Simulation summary

[BLYP] Au4Ca2Ga4LaSr (No. 12) (remark: doubtful: it includes the strain energy of another functional's geometry): ΔE_mix vs. P-3m1 SrCaAu2Ga2 and P-3m1 LaCaAu2Ga2 = 4.350 meV atom⁻¹